deprotonation of [ReO3(OH)(H2O)] in water to give [ReO4]⁻, H2O and H⁺
functional: ωB97M-V/SMD//B3LYP-D4 with no outer waters and a literature proton hydration energy
remark: this method missed its lab check; the method's mean absolute error on like measurements is 4.1 log units
−log₁₀ K_a (T = 25 °C): -11.2
Δ_rG° at 25 °C: -63.7 kJ mol⁻¹

SiI2CH2CHCH2 adsorbed on Si-terminated IrSi(011) (axes b < a < c)
functional: rev-vdW-DF2
remark: this method missed its lab check; some starts fell apart, so it may be short-lived
formation energy w.r.t. CH4(g) + SiH4(g) + HI(g) + H2(g): -1.19 eV